At the r2SCAN-L level, intermetallic Mg2NiCd [Fm-3m, no. 225] shows an average DOS within approximately ±0.2 eV of the Fermi level of 0.400 states/eV per atom and a ⟨vF⟩ of 8.389 10⁵ m/s.